* an adlayer of atomic Si on Co/Si-terminated CoSi(100), 1.17 nm² cell: r2SCAN+rVV10//rev-vdW-DF2 (remark: not checked against measurements; the slab's lower magnetic state isn't used) mean formation energy per adsorbate (0.9 per nm², against SiH4(g) and H2(g)) -0.26 eV, mean formation energy per adsorbate (2.6 per nm², against SiH4(g) and H2(g)) -0.39 eV, mean formation energy per adsorbate (12.8 per nm², against SiH4(g) and H2(g)) -0.38 eV, mean formation energy per adsorbate (13.7 per nm², against SiH4(g) and H2(g)) -0.35 eV, mean formation energy per adsorbate (15.4 per nm², against SiH4(g) and H2(g)) -0.28 eV
* the reaction WI3* → WI2* + I* on W(110): RPBE//rev-vdW-DF2 (remark: a bond is so stretched that an adsorbate may be little more than its pieces) activation barrier from the adsorbed reactant 0.27 eV
* gas-phase dissociative ionization e⁻ + AlH(NHtBu) → Al(NHtBu)⁺ + H + 2 e⁻: ωB97M-V//ωB97X-D3(BJ) (remark: not checked against measurements) thermochemical threshold energy at 0 K 9.49 eV
* bare NiAl(110) surface, N atom (bonded to 2 Ni and 3 Al of the surface) of reacted NF3 (split into N (on Al and Ni) and 3 × F (on Al)), surface coverage 1.08 nm⁻²: r2SCAN ΔSCF on r2SCAN+rVV10 geometries (remark: not checked against measurements; other products may be lower) core-level N 1s binding-energy shift (relative to N bonded to 3 F in gaseous NF3, after adding the adsorbate-free surface's work function) -12.87 eV, initial-state part of the N 1s shift (relative to N bonded to 3 F in gaseous NF3, after adding the adsorbate-free surface's work function) -7.47 eV, final-state (screening) part of the N 1s shift (relative to N bonded to 3 F in gaseous NF3, after adding the adsorbate-free surface's work function) -5.40 eV
* amorphous oxide with a metal composition of In:Ga:Zn = 3:2:1, O atom (neighbours Ga at 1.80 Å (which has 3 O), Ga at 1.88 Å (5 O), Zn at 2.05 Å (4 O); 1.83 Å from the defect) at an O vacancy (charge +1; the missing O was bonded to 1 In, 1 Ga and 1 Zn; nearest metals Zn at 2.1 Å, In at 2.4 Å, Ga at 2.4 Å, Ga at 2.6 Å and Zn at 3.2 Å): HSE06 on r2SCAN geometries (remark: not checked against measurements; a learned potential made the glass; this form is never the stable one in HSE06) isotropic ¹⁷O hyperfine coupling -37.6 MHz, principal ¹⁷O hyperfine value (smallest in size) -24.9 MHz, principal ¹⁷O hyperfine value (middle in size) -25.6 MHz, principal ¹⁷O hyperfine value (largest in size) -62.3 MHz
* aqueous-phase ligand substitution ([VO2(H2O)4]⁺ + C2H2O4 → [VO(C2HO4)(OH)(H2O)2]⁺ + 2 H2O), ligand, in any protonation state: oxalate: ωB97M-V/SMD//B3LYP-D4 with no outer waters (remark: not checked against measurements, and ωB97M-V/SMD's mean absolute error on binding constants is 8.1 log units) log10 of the equilibrium constant at 25 °C -1.4, standard Gibbs energy of reaction at 25 °C 8.0 kJ/mol
* neutral Ga–P bond hydrolysis in Ga(OH)2(H2O)–PH2 (GaP cluster model) in water, pure-water hydrolysis, 4 explicit water molecules added: ωB97M-V/SMD//B3LYP-D4 (remark: this method missed its lab check; the metal has fewer neighbors than in many solids, so may react far more easily than its film; the metal may hold too few waters; ωB97M-V's barriers on metals are below measured ones) gas-phase electronic part of the Gibbs energy barrier at 25 °C 104.2 kJ/mol, continuum solvation part of the Gibbs energy barrier at 25 °C -19.7 kJ/mol, zero-point part of the Gibbs energy barrier at 25 °C -12.6 kJ/mol, thermal enthalpy part of the Gibbs energy barrier at 25 °C -2.0 kJ/mol, entropic (-TΔS) part of the Gibbs energy barrier at 25 °C 4.9 kJ/mol
* excess In atom dissolved in porous OSG (SiCOH) at two methyl groups per three Si, averaged over cells with only the lowest-energy site of each counted: DFT-r2SCAN (remark: not checked against measurements; the glass is a bond-switching model; inside a band) transition level above valence band (+2/+1) -0.57 eV
* missing N atom near the interface of a SiO2 film on GaN(1-100), 4.4 Å from the interface 2 plane, in GaN, coordinated to 4 Ga: HISS (remark: one site in one model; the same calculation in HSE06 missed its lab check) transition level above valence band of GaN (+3/+1) 0.71 eV, transition level above valence band of GaN (+1/0) 3.44 eV, transition level above valence band of GaN (0/-1) 3.62 eV
* CHCC(C)CC* dissociation into CCCC* and CHC* on Ru(10-11): rev-vdW-DF2 C-C distance in the transition state (breaking bond) 2.13 Å, magnitude of the transition state's imaginary frequency (rigid slab) 466 cm-1, net Bader charge on the adsorbate in the transition state -1.72 e, zero-point correction to the forward barrier -0.08 eV
* cubic Ir (space group Fm-3m, #225), B interstitial migration: PBEsol + harmonic transition-state theory on rescaled r2SCAN geometries and vibrations (remark: the same calculation in r2SCAN missed its lab check on diffusivities) log10 of the diffusivity in m²/s (100 °C) -38.7, log10 of the diffusivity in m²/s (400 °C) -24.1, log10 of the diffusivity in m²/s (800 °C) -17.4, activation energy of diffusion (Arrhenius slope at 400 °C) 2.43 eV, log10 of the diffusion prefactor D0 in m²/s (400 °C) -6.0
* missing O atom near the interface of amorphous Al2O3 with amorphous InGa3Zn2O8, interface 1, depth 2.6 Å into a-InGa3Zn2O8, CN(Ga) = 1, CN(Zn) = 2: DFT-r2SCAN (remark: one site in one model; shallow levels aren't counted; includes a wider rearrangement of the stack; a lower structure may be missing) stable charge across the gap of amorphous InGa3Zn2O8 2 e
* gaseous IrCl(NH2), name: amidochloroiridium: r2SCAN-D4//ωB97X-D3(BJ) (remark: not checked against measurements) anion vertical detachment energy 2.26 eV
* amorphous InGaZnO4 of low density (5.24 g/cm³), O atom (bonded to 1 In and 2 Zn at 1.87 to 2.02 Å), defect-free, quenched sample 3: DFT-r2SCAN (remark: such values missed their lab check; a learned potential made the glass) quadrupole coupling C_Q of ¹⁷O 5.31 MHz, field-gradient asymmetry η 0.56
* monoclinic HfO2, C_i, charge -1, spin 1/2, about C1 symmetry, nucleus: O with 4 Hf at 2.15 to 2.27 Å, 2.68 Å from the atom with the most spin: r2SCAN on HSE06 geometries (remark: this charge is never the stable one; in a test radical the isotropic part was over 25% off the all-electron value) isotropic ¹⁷O hyperfine coupling a -29.5 MHz, axial ¹⁷O hyperfine coupling b (A∥ = a + 2b) -7.23 MHz
* InAl7N8 (space group Cm), Hf on Al's site, an ordered alloy, on the 4b site with 4 N neighbours at a mean 1.89 Å: DD-RSH-CAM distance from the Hf atom to its nearest neighbour, N (charge +1) 2.01 Å, displacement of the Hf atom from the lattice site (charge +1) 0.04 Å, distance from the Hf atom to its nearest neighbour, N (charge 0) 2.03 Å, displacement of the Hf atom from the lattice site (charge 0) 0.13 Å